First-principles data

| Compound | Space group | System | Method | Remark | Result |
|---|---|---|---|---|---|
| half-Heusler MgCuBi | - | - | SevenNet-0 (machine-learned potential) | - | volume 22.4 Å^3/atom |
| GeSi2N4 | P21/m | - | optB88-vdW | - | E_form -0.83 eV/atom |
| NiCo2Si2 | P3m1 | - | DFT (LDA) | - | volume 11.3 Å^3/atom |
| AlSc2N3 | C2/m | C2/m order with 50% unlike pairs | TPSS | - | theoretical E_gap 0.44 eV |
| ordered W₀.₂₅Mo₀.₇₅S₂ | #187 | (0001)-plane biaxial strain: +2% | GFN1-xTB (tight binding) | doubtful: it relaxed to a cell whose proportions differ from the given one's by over 8% | theoretical E_gap 0.33 eV |
| Bi₃InS₃Se₃ | #160 | (001)-plane biaxial strain: -2% | PBE0 | - | theoretical E_gap 1.73 eV |
| CoCu₂ | #139 | (110)-plane biaxial strain: +2% | DFT-PBEsol | - | length of lattice vector a 2.447 Å; lattice parameter c 11.25 Å; calculated density 9.185 g/cc; average nearest-neighbor distance 2.447 Å; minimum first-shell distance around Co 2.447 Å; maximum first-shell bond length around cobalt 2.570 Å |
| LaSc₂N₃ | #164 | - | DFT-PBE | - | calculated density 5.478 g/cc; average nearest-neighbor distance 2.359 Å; length of lattice vector a 3.365 Å; lattice parameter c 8.370 Å; average nearest-neighbor distance at the 6-coordinate La site 2.541 Å |
| Ca₃AsSb | #25 | +2% equibiaxial strain in (001), other strain components zero | vdW-DF-cx | - | E_strain 6.830 meV atom⁻¹; mean in-plane stress (negative in compression) 1.474 GPa |
| Ti₂RuIrO₈ | #35 | - | DFT-PBE | - | magnetization M 0.07 μ_B/atom |
| CrS2 | Pnnm | - | DFT-PBE | - | volume 14.4 Å^3/atom |
| ordered AlP₀.₈As₀.₂ | #82 | -1.2% uniaxial strain parallel to [001] | PBE+D3(BJ) | - | volume 20.6 Å^3/atom |